We ran TASK on O_i point defect near the interface of a-HfO<sub>2</sub> on a-InGa<sub>3</sub>Zn<sub>2</sub>O<sub>8</sub> (a-HfO<sub>2</sub> side, 3.1 Å from interface 1, nearest neighbors 1 Hf and 2 O (q = +2), 4 Hf (q = -2)) (remark: one site in one model; includes a wider rearrangement of the stack; the defect moves or rebonds away from this site; not converged with the cell's size; its depth differs with its charge; the same calculation in HSE06 missed its lab check) and found that its transition level above valence band of amorphous InGa3Zn2O8 (0/-2) is 1.13 eV.